Computed values

Task: estimate the r2SCAN result for the point defect Sc<sub>La</sub> in rhombohedral LaCuO<sub>3</sub> (1 in every 8 substituted).
Answer: a-axis length 5.462 Å, c-axis length 13.21 Å and volume change per atom -0.628 %

Task: estimate the mTASK result for tetragonal NaAlSe<sub>2</sub>(100) surface (I4/mcm) (15.1 Å thick layer).
Answer: EA 1.45 eV

Task: estimate the r2SCAN result for monoclinic In<sub>4</sub>AsNSb<sub>2</sub> (Pm).
Answer: E<sub>form</sub> -0.08 eV per atom

Task: estimate the PBEsol result for orthorhombic Sr<sub>2</sub>CaGa<sub>2</sub>Ge<sub>2</sub>(010) surface (Immm) (9.2 Å thick layer).
Answer: density of states within about 0.2 eV of the Fermi energy 0.559 states/eV per atom